Relaxed structures from a DFT study of interstitial Na at the threading mixed (a+c) dislocation in AlN (P63mc)

They can include metastable forms and reference structures, such as a clean host or a free molecule. Learned potentials proposed many of the starting structures, and made any amorphous part.

The defect in the dipole's cell (Al336N336Na, charge -2, net moment 1 μB), relaxed in r2SCAN:
673
Lattice="18.421 -18.8895 1.8583 18.7425 18.8895 -2.6399 0 0 9.9566" pbc="T T T"
N 21.322 8.985 -1.514
N 22.912 11.658 -1.527
Al 27.487 7.234 -1.395
N 16.736 11.742 -1.442
N 19.853 11.699 -1.398
Al 25.945 9.861 -1.257
Al 13.51 9.939 -1.175
N 18.544 14.423 -1.177
N 21.601 14.378 -1.247
N 15.454 14.492 -1.184
Al 24.437 7.21 -1.072
Al 26.067 4.575 -1.041
Al 15.113 7.209 -1.006
Al 22.884 9.877 -0.985
Al 24.48 12.528 -1.001
Al 18.26 7.22 -0.88
Al 21.368 7.207 -0.904
Al 16.665 9.927 -0.927
Al 19.795 9.9 -0.874
Al 15.187 12.669 -0.872
N 20.421 17.105 -0.929
N 17.346 17.167 -0.883
Al 27.889 2.018 -0.774
Al 16.828 4.52 -0.802
Al 19.952 4.524 -0.772
Al 23.032 4.523 -0.845
Al 18.324 12.608 -0.751
Al 21.426 12.575 -0.795
Al 24.834 1.85 -0.692
Al 29.611 -0.531 -0.555
Al 34.535 1.04 -0.577
Al 31.404 1.26 -0.638
Al 18.668 1.824 -0.587
Al 21.755 1.823 -0.617
Al 26.661 -0.817 -0.452
Al 17.034 15.343 -0.491
Al 20.12 15.291 -0.524
N 31.882 4.689 -0.269
Al 18.932 18.016 -0.218
Al 9.45 0.486 -0.107
Al 33.417 3.718 -0.059
N 7.087 4.415 -0.019
Al 6.566 0.781 0.057
Al 3.514 0.87 0.086
Al 13.16 -3.681 0.226
Al 28.639 -3.457 0.153
N 28.979 4.638 0.346
N 8.819 7.076 0.279
Al 5.432 3.535 0.393
N 10.377 9.849 0.397
N 10.369 4.267 0.461
N 27.438 7.243 0.484
Al 8.618 3.431 0.59
N 11.962 7.102 0.635
N 25.9 9.877 0.628
Al 11.758 -6.365 0.703
Al 30.416 -6.214 0.67
N 8.747 -4.646 0.65
N 30.562 -4.258 0.727
Al 7.183 6.197 0.69
N 13.539 9.897 0.741
N 7.184 -7.274 0.803
Al 30.557 3.88 0.753
N 26.051 4.555 0.84
N 24.414 7.21 0.815
Al 29.017 6.395 0.907
N 15.133 7.184 0.908
N 22.856 9.89 0.907
N 24.424 12.562 0.887
Al 10.255 -9.021 0.989
Al 10.294 -3.826 1.045
N 32.694 -1.532 1.04
N 13.677 4.41 0.956
N 23.036 4.512 1.047
Al 10.356 6.112 1.024
N 18.269 7.214 1.024
N 21.364 7.205 0.992
N 16.671 9.93 0.983
N 19.786 9.909 1.026
N 15.165 12.666 1.034
N 27.926 1.949 1.111
N 16.851 4.496 1.106
N 19.967 4.511 1.128
Al 27.472 9.001 1.054
N 21.386 12.6 1.102
Al 8.756 -6.399 1.212
N 5.851 -4.573 1.183
Al 32.321 -3.396 1.212
N 24.844 1.833 1.205
Al 11.932 8.957 1.166
N 18.3 12.625 1.152
N 29.556 -0.567 1.329
N 34.521 1.058 1.324
N 31.414 1.382 1.259
N 12.514 1.613 1.33
N 15.6 1.762 1.308
N 18.688 1.805 1.315
N 21.771 1.808 1.283
Al 25.982 6.343 1.317
N 26.612 -0.815 1.437
Al 27.626 3.743 1.399
Al 13.555 6.255 1.407
Al 24.413 8.985 1.385
Al 13.557 11.721 1.358
N 20.053 15.328 1.372
N 16.957 15.372 1.401
N 7.788 -1.95 1.482
N 20.491 -0.901 1.511
N 23.564 -0.893 1.479
Al 12.16 3.435 1.54
Al 22.926 6.31 1.549
Al 15.087 9.011 1.459
N 4.742 -1.831 1.622
N 11.275 -1.353 1.608
N 14.322 -1 1.642
N 17.413 -0.915 1.561
Al 24.606 3.638 1.634
Al 16.714 6.314 1.597
Al 19.836 6.317 1.638
Al 18.225 9.021 1.597
Al 21.336 8.995 1.568
Al 16.698 11.74 1.64
Al 22.924 11.656 1.562
N 22.324 -14.386 1.719
N 19.216 -14.329 1.748
Al 7.413 -3.734 1.738
N 19.208 -3.609 1.737
N 22.281 -3.612 1.692
N 25.355 -3.593 1.693
Al 34.301 -0.779 1.705
N 9.433 0.554 1.749
Al 15.314 3.581 1.712
Al 21.539 3.616 1.746
Al 19.84 11.694 1.682
N 18.877 18.061 1.678
Al 31.319 -0.534 1.811
Al 26.444 1.007 1.844
Al 18.442 3.617 1.771
N 33.39 3.784 1.81
Al 21.572 14.361 1.837
Al 15.268 14.497 1.809
N 16.16 -14.264 1.914
N 20.926 -11.685 1.875
N 24.066 -11.741 1.92
N 22.529 -9.023 1.916
N 20.913 -6.316 1.855
N 24.028 -6.327 1.871
N 16.152 -3.634 1.858
Al 23.35 0.923 1.913
Al 29.563 1.348 1.899
Al 18.478 14.404 1.888
Al 18.865 -17.965 1.989
N 17.834 -11.643 1.985
N 19.418 -8.991 1.955
N 25.668 -9.049 2.02
N 17.827 -6.307 1.955
N 27.174 -6.308 2.003
Al 4.429 -3.64 2.006
N 28.395 -3.434 1.997
N 6.574 0.827 1.95
Al 14.121 0.83 2.016
N 3.527 0.9 1.985
Al 17.182 0.9 1.985
Al 20.262 0.911 1.96
N 16.338 -8.981 2.137
N 13.136 -3.771 2.094
Al 22.062 -1.796 2.15
Al 25.147 -1.764 2.128
Al 28.208 -1.586 2.135
Al 33.04 2.001 2.064
Al 20.381 17.08 2.145
Al 20.738 -15.295 2.234
N 14.771 -6.347 2.186
Al 18.985 -1.798 2.194
Al 11.185 0.52 2.18
Al 17.3 17.134 2.19
Al 17.676 -15.243 2.329
N 14.771 -11.61 2.264
Al 23.848 -4.501 2.344
Al 15.915 -1.825 2.281
Al 9.423 -1.358 2.291
Al 6.347 -1.009 2.295
N 5.451 3.574 2.301
Al 22.466 -12.62 2.426
Al 17.71 -4.505 2.445
Al 20.767 -4.506 2.353
Al 26.914 -4.465 2.413
Al 12.849 -1.984 2.411
Al 3.264 -0.922 2.366
Al 19.372 -12.578 2.464
Al 20.969 -9.904 2.507
Al 24.083 -9.94 2.536
N 13.268 -8.991 2.456
Al 19.384 -7.2 2.516
Al 22.475 -7.217 2.468
Al 25.604 -7.221 2.547
N 30.387 -6.367 2.521
N 8.637 3.461 2.483
N 30.42 3.717 2.52
Al 17.892 -9.879 2.625
N 11.719 -6.38 2.575
N 7.203 6.217 2.598
Al 16.318 -12.535 2.662
N 11.725 -11.606 2.686
Al 27.221 -9.982 2.713
Al 16.332 -7.204 2.695
Al 14.698 -4.555 2.654
Al 8.202 1.616 2.651
Al 5.122 1.744 2.67
Al 2.042 1.802 2.689
Al 28.733 -7.217 2.812
Al 30.32 -4.388 2.751
N 10.165 -3.704 2.822
Al 31.964 4.602 2.841
N 28.956 6.35 2.788
Al 14.839 -9.861 2.892
N 10.204 -9.009 2.869
N 10.409 6.121 2.948
N 27.421 8.963 2.937
Al 13.293 -7.227 3.014
Al 7.093 4.374 3.049
Al 13.298 -12.48 3.065
N 8.691 -6.374 3.089
Al 11.71 -4.605 3.125
N 32.182 -3.433 3.114
N 11.958 8.949 3.088
N 25.925 6.307 3.203
N 13.55 11.762 3.249
Al 11.786 -9.862 3.28
N 27.524 3.672 3.264
N 13.584 6.243 3.317
Al 8.786 7.063 3.346
N 24.372 8.963 3.273
N 12.134 3.451 3.427
N 22.885 6.285 3.444
N 15.1 9.018 3.371
Al 10.264 -7.257 3.461
N 24.541 3.599 3.526
Al 29.101 4.605 3.473
N 16.712 6.304 3.502
N 19.813 6.302 3.539
N 18.221 9.024 3.5
N 21.317 8.987 3.464
Al 10.322 9.836 3.494
N 22.906 11.657 3.451
N 7.294 -3.653 3.601
N 34.238 -0.762 3.584
N 15.296 3.563 3.618
N 21.493 3.587 3.645
Al 10.408 4.292 3.551
Al 27.487 7.223 3.584
N 19.844 11.704 3.582
N 16.707 11.772 3.551
N 31.29 -0.556 3.682
N 26.391 0.971 3.748
N 18.411 3.594 3.674
Al 11.942 7.118 3.695
Al 25.941 9.848 3.723
N 21.596 14.379 3.729
N 15.38 14.586 3.747
Al 8.839 -4.634 3.772
N 23.299 0.889 3.815
N 29.513 1.298 3.785
Al 13.496 9.937 3.812
N 18.53 14.431 3.786
N 18.872 -17.94 3.89
Al 7.231 -7.26 3.908
N 4.347 -3.594 3.896
N 14.102 0.794 3.907
N 17.152 0.868 3.883
N 20.22 0.879 3.86
N 33.021 2.041 3.941
Al 26.065 4.576 3.936
Al 24.434 7.207 3.907
N 25.1 -1.793 4.037
N 28.164 -1.608 4.011
N 11.172 0.507 4.048
Al 13.646 4.451 4.017
Al 15.109 7.207 3.974
Al 16.651 9.943 4.049
Al 22.881 9.876 3.993
Al 24.479 12.523 3.974
N 20.42 17.11 4.045
N 20.75 -15.267 4.136
N 18.945 -1.832 4.092
N 22.017 -1.827 4.051
Al 32.626 -1.704 4.086
N 9.314 -1.237 4.14
Al 23.027 4.525 4.134
Al 18.255 7.225 4.098
Al 21.365 7.208 4.075
Al 19.79 9.904 4.104
Al 15.144 12.736 4.099
N 17.35 17.191 4.094
N 17.675 -15.219 4.222
N 23.792 -4.528 4.25
N 15.882 -1.865 4.174
N 6.268 -0.95 4.192
Al 27.879 2.02 4.194
Al 16.826 4.519 4.177
Al 19.948 4.526 4.206
Al 18.317 12.619 4.227
Al 21.424 12.576 4.183
N 22.473 -12.598 4.328
Al 5.858 -4.592 4.284
N 17.667 -4.537 4.338
N 20.723 -4.532 4.251
N 26.801 -4.514 4.289
N 12.847 -2.046 4.286
N 3.197 -0.871 4.264
Al 31.392 1.231 4.321
Al 24.819 1.861 4.287
N 19.367 -12.561 4.36
N 20.957 -9.9 4.405
N 24.083 -9.938 4.442
N 19.353 -7.213 4.411
N 22.451 -7.23 4.369
Al 29.557 -0.511 4.448
Al 34.488 0.98 4.381
Al 12.493 1.646 4.407
Al 15.578 1.792 4.389
Al 18.664 1.824 4.392
Al 21.746 1.826 4.362
Al 20.12 15.294 4.448
N 16.301 -12.517 4.548
N 17.868 -9.877 4.516
N 25.581 -7.242 4.456
N 14.647 -4.598 4.536
N 29.78 -4.568 4.546
Al 26.581 -0.768 4.545
N 8.141 1.706 4.539
Al 17.04 15.362 4.467
Al 17.387 -17.03 4.62
N 27.227 -10.004 4.631
N 16.289 -7.224 4.582
Al 28.269 -3.443 4.625
Al 7.74 -2.021 4.599
Al 17.391 -0.892 4.638
Al 20.467 -0.883 4.59
Al 23.537 -0.87 4.558
N 1.994 1.849 4.587
N 5.075 1.799 4.567
N 28.671 -7.288 4.699
Al 4.704 -1.862 4.707
Al 14.296 -0.966 4.71
N 31.873 4.663 4.706
Al 19.248 -14.371 4.832
Al 22.344 -14.419 4.796
N 14.802 -9.878 4.777
Al 19.187 -3.592 4.819
Al 22.245 -3.595 4.777
Al 25.294 -3.565 4.809
Al 11.167 -1.365 4.787
Al 18.943 18.025 4.763
N 13.253 -12.506 4.941
N 13.246 -7.278 4.897
Al 20.899 -6.305 4.933
Al 23.997 -6.312 4.939
Al 16.144 -3.607 4.946
Al 9.456 0.495 4.888
Al 33.415 3.694 4.915
Al 16.214 -14.314 5.006
Al 24.06 -11.755 4.991
Al 20.938 -11.701 4.954
Al 19.426 -8.991 5.038
Al 22.522 -9.022 4.992
Al 17.826 -6.295 5.04
N 11.669 -4.747 4.972
Al 6.567 0.789 5.034
N 7.088 4.425 4.964
Al 17.866 -11.662 5.073
Al 25.645 -9.047 5.088
Al 27.107 -6.267 5.072
Al 3.507 0.871 5.063
N 11.74 -9.898 5.162
Al 16.361 -8.982 5.227
Al 13.149 -3.705 5.214
N 10.203 -7.316 5.34
Al 14.782 -6.329 5.278
Al 30.227 -6.342 5.258
N 29.007 4.611 5.334
N 8.824 7.096 5.265
Al 14.825 -11.639 5.362
Al 5.432 3.54 5.374
N 10.372 4.28 5.446
N 10.381 9.901 5.409
N 27.445 7.234 5.463
Al 13.312 -9.008 5.555
N 8.728 -4.707 5.619
Al 8.619 3.436 5.576
N 11.963 7.12 5.613
N 25.905 9.874 5.608
Al 11.77 -6.42 5.701
Al 7.186 6.208 5.672
N 13.519 9.952 5.727
Al 11.786 -11.64 5.787
N 7.179 -7.291 5.788
Al 30.578 3.805 5.753
N 26.054 4.554 5.817
N 24.416 7.208 5.794
Al 10.298 -3.817 5.872
N 13.682 4.429 5.932
Al 29.026 6.377 5.882
N 15.128 7.204 5.886
N 22.858 9.887 5.885
N 24.427 12.559 5.862
Al 10.254 -9.043 5.968
N 32.734 -1.453 5.989
N 23.037 4.511 6.027
Al 10.359 6.127 6.004
N 18.268 7.218 6.001
N 21.365 7.204 5.97
Al 27.477 8.995 6.033
N 16.668 9.941 5.955
N 19.787 9.906 6.003
N 15.165 12.733 6.014
N 27.924 1.946 6.083
N 16.85 4.503 6.084
N 19.967 4.512 6.106
Al 11.93 8.979 6.146
N 18.312 12.628 6.132
N 21.394 12.597 6.08
Al 8.758 -6.426 6.196
N 5.847 -4.578 6.162
N 31.39 1.455 6.21
N 24.846 1.832 6.186
Al 30.107 -4.021 6.262
N 29.565 -0.529 6.324
N 34.516 1.096 6.283
N 12.512 1.643 6.302
N 15.602 1.772 6.29
N 18.689 1.808 6.294
N 21.771 1.808 6.262
Al 25.985 6.341 6.296
Al 13.497 11.808 6.272
N 20.109 15.332 6.346
N 26.611 -0.804 6.436
Al 27.629 3.738 6.371
Al 13.556 6.269 6.385
Al 15.079 9.036 6.434
Al 24.416 8.984 6.363
N 17.121 15.394 6.367
N 17.336 -16.991 6.513
N 7.811 -1.972 6.475
N 17.425 -0.913 6.538
N 20.496 -0.901 6.491
N 23.565 -0.892 6.458
Al 12.164 3.455 6.504
Al 22.927 6.309 6.528
Al 21.338 8.993 6.547
Al 22.93 11.652 6.54
N 28.374 -3.383 6.558
Al 32.479 -3.219 6.559
N 4.744 -1.832 6.604
N 14.364 -0.987 6.608
Al 24.609 3.638 6.615
Al 16.711 6.323 6.574
Al 19.835 6.319 6.616
Al 18.222 9.024 6.573
Al 16.696 11.745 6.603
N 22.321 -14.385 6.699
N 19.208 -14.337 6.726
Al 7.432 -3.761 6.704
N 19.211 -3.61 6.718
N 22.288 -3.612 6.679
N 25.381 -3.581 6.717
N 11.376 -1.221 6.688
Al 34.329 -0.729 6.685
N 9.42 0.535 6.743
Al 15.313 3.589 6.69
Al 18.441 3.62 6.749
Al 21.54 3.617 6.725
Al 19.847 11.687 6.659
N 18.924 18.074 6.659
N 20.912 -6.316 6.834
N 24.026 -6.322 6.847
N 16.157 -3.632 6.839
Al 31.336 -0.511 6.775
Al 26.451 1.013 6.837
N 33.385 3.802 6.789
Al 21.605 14.357 6.815
N 16.152 -14.274 6.89
N 20.924 -11.686 6.854
N 24.067 -11.735 6.9
N 19.416 -8.993 6.934
N 22.529 -9.021 6.896
N 17.825 -6.308 6.934
N 6.566 0.826 6.921
Al 20.263 0.912 6.939
Al 23.352 0.924 6.893
Al 29.556 1.354 6.891
Al 18.567 14.398 6.876
Al 15.53 14.534 6.882
Al 18.847 -17.975 6.966
N 17.829 -11.647 6.964
N 25.674 -9.031 7
N 27.167 -6.248 6.987
Al 4.433 -3.642 6.982
Al 14.114 0.836 6.979
N 3.523 0.903 6.961
Al 17.182 0.902 6.961
N 16.334 -8.982 7.116
N 13.142 -3.744 7.082
Al 22.068 -1.795 7.133
Al 25.153 -1.753 7.121
Al 28.241 -1.615 7.056
Al 33.037 2.021 7.052
Al 20.414 17.08 7.125
Al 20.733 -15.296 7.212
N 14.766 -11.615 7.246
N 14.766 -6.343 7.163
N 30.325 -6.146 7.192
Al 18.993 -1.798 7.173
Al 11.166 0.562 7.161
Al 17.357 17.153 7.168
Al 17.665 -15.259 7.302
Al 20.774 -4.506 7.334
Al 23.872 -4.501 7.33
Al 15.933 -1.82 7.255
Al 9.56 -1.59 7.301
Al 6.374 -1.016 7.255
Al 3.27 -0.92 7.342
N 5.453 3.577 7.28
Al 19.368 -12.582 7.442
Al 22.467 -12.617 7.404
N 13.263 -8.983 7.44
Al 22.48 -7.213 7.445
Al 17.713 -4.505 7.424
Al 27.047 -4.396 7.396
Al 12.906 -1.947 7.377
Al 20.969 -9.904 7.485
Al 24.089 -9.93 7.513
Al 19.384 -7.2 7.494
Al 25.62 -7.193 7.52
N 8.639 3.463 7.47
N 30.421 3.728 7.531
Al 16.315 -12.542 7.641
Al 17.889 -9.881 7.603
N 11.712 -6.354 7.579
Al 14.696 -4.549 7.628
Al 8.199 1.604 7.613
Al 5.122 1.743 7.646
N 7.212 6.232 7.58
N 11.727 -11.611 7.664
Al 27.227 -9.951 7.705
Al 16.328 -7.203 7.671
Al 28.796 -7.091 7.741
N 10.136 -3.641 7.707
Al 2.043 1.807 7.667
N 10.205 -9.01 7.848
Al 31.961 4.623 7.823
N 28.954 6.361 7.762
Al 14.834 -9.862 7.872
N 10.414 6.133 7.925
N 27.424 8.975 7.915
Al 13.294 -12.5 8.04
Al 13.288 -7.214 7.998
Al 7.096 4.38 8.025
N 8.699 -6.361 8.078
Al 11.677 -4.543 8.055
N 11.979 8.959 8.061
N 27.523 3.665 8.239
N 25.929 6.309 8.182
N 13.572 11.791 8.226
Al 11.787 -9.866 8.259
N 13.588 6.252 8.296
Al 8.799 7.085 8.322
N 15.111 9.02 8.342
N 24.378 8.967 8.251
Al 10.264 -7.257 8.439
N 32.715 -3.145 8.365
N 12.141 3.469 8.398
Al 29.086 4.62 8.443
N 22.889 6.284 8.422
Al 10.379 9.906 8.446
N 24.547 3.594 8.507
Al 10.406 4.296 8.522
N 16.715 6.305 8.479
N 19.817 6.299 8.516
N 18.23 9.016 8.477
Na 30.992 -4.411 8.592
N 7.31 -3.664 8.578
N 34.357 -0.646 8.574
N 31.361 -0.499 8.644
N 15.297 3.569 8.597
N 21.497 3.585 8.623
Al 8.873 -4.612 8.74
N 26.419 0.95 8.738
N 18.413 3.594 8.653
Al 11.944 7.126 8.674
N 20.227 0.878 8.839
N 23.312 0.883 8.794
N 29.523 1.295 8.778
N 18.869 -17.931 8.867
Al 7.236 -7.259 8.88
N 4.371 -3.596 8.873
N 14.097 0.804 8.878
N 17.154 0.868 8.86
N 33.036 2.071 8.938
N 22.042 -1.828 9.033
N 25.146 -1.796 9.02
N 28.282 -1.734 8.988
N 11.149 0.594 9.04
Al 13.648 4.461 8.994
N 20.75 -15.263 9.113
N 18.958 -1.832 9.072
Al 32.788 -1.515 9.117
N 17.674 -15.207 9.195
N 20.754 -4.529 9.231
N 23.882 -4.525 9.23
N 15.893 -1.86 9.154
N 9.432 -1.359 9.198
N 6.301 -0.952 9.158
N 3.224 -0.87 9.241
N 19.368 -12.556 9.337
N 22.478 -12.592 9.306
N 22.475 -7.22 9.349
Al 5.874 -4.597 9.258
N 17.677 -4.534 9.316
N 27.136 -4.439 9.345
N 12.879 -2.017 9.258
N 20.964 -9.894 9.383
N 24.098 -9.923 9.421
N 19.362 -7.209 9.389
N 25.642 -7.207 9.435
Al 12.506 1.691 9.378
Al 15.58 1.796 9.36
N 16.3 -12.508 9.526
N 17.87 -9.871 9.494
N 14.644 -4.59 9.512
Al 23.568 -0.876 9.539
N 8.134 1.679 9.503
N 5.08 1.794 9.545
Al 17.387 -17.015 9.595
N 27.259 -9.955 9.616
N 16.29 -7.217 9.559
Al 7.757 -2.034 9.56
Al 17.403 -0.891 9.618
Al 20.482 -0.885 9.569
N 2.007 1.853 9.565
N 28.87 -7.116 9.696
Al 22.293 -3.597 9.749
Al 4.728 -1.864 9.677
Al 11.283 -1.194 9.678
Al 14.323 -0.949 9.696
Al 19.249 -14.366 9.809
Al 22.346 -14.416 9.773
N 14.798 -9.862 9.756
Al 19.204 -3.593 9.796
Al 25.426 -3.566 9.76
N 13.251 -12.492 9.917
Al 20.941 -11.697 9.932
N 13.235 -7.242 9.879
Al 20.912 -6.303 9.912
Al 24.03 -6.308 9.922
N 11.6 -4.626 9.938
Al 16.151 -3.606 9.922
Al 16.214 -14.305 9.985
Al 24.065 -11.746 9.969
Al 19.43 -8.988 10.015
Al 22.529 -9.016 9.97
Al 17.832 -6.293 10.017
Al 17.867 -11.657 10.05
N 11.737 -9.883 10.139
Al 25.661 -9.028 10.068
Al 27.199 -6.259 10.055
Al 16.362 -8.976 10.204
Al 14.822 -11.627 10.337
N 10.202 -7.287 10.314
Al 14.787 -6.319 10.26
Al 13.305 -8.987 10.532
Al 11.783 -11.627 10.763
N 17.368 -16.958 11.493
